Computed values

Crystal & Space group & Theory & V/N [Å³/atom] \\
\hline
In2AlGaB2Sb6 & P1 & r²SCAN & 26.8 \\